Simulation summary

* NiV (#129), (110) slab, 10.4 Å thick film: r2SCAN+rVV10 surface energy σ 2.84 J m-2
* Mo3N2 (R-3c), (10-11) surface, 8.3 Å film: HSE03 (remark: doubtful: it includes the strain energy of another functional's geometry) surface energy σ 2.28 J m-2
* filled β-Mn-type Mo3NPt2, (001) slab, 5.1 Å thick film: GGA-PBEsol surface energy σ 3.05 J m-2
* AuFeO6Sr2 (#148), (11-20) slab, 8.4 Å thick film: MACE-MPA-0 (machine-learned potential) (remark: not the ground state) surface energy σ 0.73 J m-2
* VIr3 (P63/mmc), (0001) surface, 8.6 Å film: r²SCAN surface energy σ 2.81 J m-2
* NiAgCu2 (I4/mmm), (100) surface, 7.5 Å film: EAM (force field) surface energy σ 1.34 J m-2
* AlCsSe2 (#15), (001) slab, 5.5 Å thick film: rSCAN (remark: doubtful: it includes the strain energy of another functional's geometry) surface energy σ 0.40 J m-2
* CrB-type niobium monoboride (#63), (100) slab, 6.6 Å thick film: PET-OMat-S (machine-learned potential) surface energy σ 3.47 J m-2
* Mo2Ta (#123), (110) slab, 6.7 Å thick film: r2SCAN+SOC surface energy σ 3.13 J m-2
* As2Ni4Sc (#136), (001) slab, 7.4 Å thick film: PET-MAD-S 1.6 (machine-learned potential) surface energy σ 1.72 J m-2
* K2O5S2 (#11), (010) slab, 6.1 Å thick film: HISS (remark: doubtful: it includes the strain energy of another functional's geometry) surface energy σ 0.27 J m-2
* LaFeSi2 (Cmcm), (100) surface, 6.2 Å film: MACE-MPA-0 (machine-learned potential) surface energy σ 1.42 J m-2
* MgSnSr (#62), (100) slab, 12.1 Å thick film: r²SCAN surface energy σ 1.01 J m-2
* HfScZn2 (#225), (110) slab, 6.9 Å thick film: r2SCAN+SOC (remark: doubtful: it includes the strain energy of another functional's geometry) surface energy σ 1.62 J m-2
* Ni2AgCuIn2 (P3m1), (11-20) surface, 6.5 Å film: TM (remark: doubtful: it includes the strain energy of another functional's geometry) surface energy σ 1.37 J m-2
* AgY5 (#123), (110) slab, 5.0 Å thick film: HSE (remark: doubtful: it includes the strain energy of another functional's geometry) surface energy σ 0.86 J m-2
* Co3NiPd (#63), (010) slab, 11.2 Å thick film: GGA-PBEsol surface energy σ 2.00 J m-2
* In5AsSb4 (I-4), (100) surface, 15.2 Å film: r2SCAN+D4 surface energy σ 0.72 J m-2
* NaLaTiO4 (P4/nmm), (100) surface, 7.5 Å film: r2SCAN+D3(BJ) surface energy σ 1.15 J m-2
* GeHf6Sn2 (#189), (10-10) slab, 6.5 Å thick film: SG4 (remark: doubtful: it includes the strain energy of another functional's geometry) surface energy σ 2.09 J m-2
* HfPd4Au4 (I4/mmm), (001) surface, 7.8 Å film: r²SCAN surface energy σ 1.66 J m-2
* GaIn2PSb2 (#119), (100) slab, 8.7 Å thick film: GGA-PBEsol surface energy σ 0.50 J m-2
* NiCu2Sn4 (R-3m), (0001) surface, 8.8 Å film: HSE12s (remark: doubtful: it includes the strain energy of another functional's geometry) surface energy σ 0.82 J m-2
* LaNNi2Sb (#63), (100) slab, 5.6 Å thick film: r²SCAN surface energy σ 1.42 J m-2
* AgCa4CuN2 (#38), (010) slab, 8.8 Å thick film: GGA-PBEsol surface energy σ 1.06 J m-2
* IrPSb (#14), (001) slab, 11.5 Å thick film: GGA-PBEsol surface energy σ 1.42 J m-2
* scandium sesquitelluride (#70), (001) slab, 6.1 Å thick film: GGA-PBEsol surface energy σ 0.47 J m-2
* AlLa2Si (#11), (100) slab, 17.5 Å thick film: r²SCAN surface energy σ 1.13 J m-2
* CHfN4Zr4 (#44), (010) slab, 9.1 Å thick film: HSE (remark: doubtful: it includes the strain energy of another functional's geometry) surface energy σ 1.56 J m-2
* B2CoMo2 (#71), (100) slab, 6.3 Å thick film: GGA-PBEsol surface energy σ 4.22 J m-2
* BaLiP (#194), (11-20) slab, 6.7 Å thick film: GGA-PBEsol surface energy σ 0.85 J m-2
* Rh2Ru (#139), (001) slab, 5.7 Å thick film: LDA (remark: doubtful: it includes the strain energy of another functional's geometry) surface energy σ 2.79 J m-2